Simulation summary

Within transition-state theory on optB88-vdW//r²SCAN+rVV10, the reaction OMe* + MoCl5 → Cl* + MoCl4(OMe) on α-cristobalite SiO$_{2}$(101) with a surface OCH$_{3}$ density of 4.9 nm⁻² (1.63 nm² cell, gas at 10 Pa) (remark: r2SCAN+rVV10 missed its lab check on sticking probabilities; an approximate top, which may be no true saddle; with estimated vibrations) is found to have an Arrhenius activation energy E$_{a}$ with the adsorbed state as initial state, T = 250 °C of 1.24 eV, a log10 of the surface reaction rate constant relative to the adsorbed state, k in s⁻¹, T = 250 °C of -0.4, a log10(k$_{rev}$/s⁻¹) at 250 °C of 0.3 and a log10 of the reactive sticking probability at 250 °C of -10.6.